Calculated properties

With r²SCANh, we obtain for orthorhombic ZnCd3Se4 [Amm2, no. 38] (+1.2% shear deformation between [010] and [100]) a theoretical minimum direct band gap of 1.655 eV, a strain energy per atom of 0.128 meV per atom and a σ_shear of 0.127 GPa.

With DD-r²SCANH, we obtain for PdO2 [P-3m1] a theoretical minimum direct band gap of 2.372 eV.

With r²SCAN+SOC, we obtain for rhombohedral Hg2Mg2S3Se [R3m, no. 160] a theoretical minimum direct band gap of 0.552 eV.

Calculations on orthorhombic TaSr2NO3 [Cmcm, no. 63] (-3.6% equibiaxial strain in (010), other strain components zero) with HSE yield a theoretical minimum direct band gap of 1.841 eV.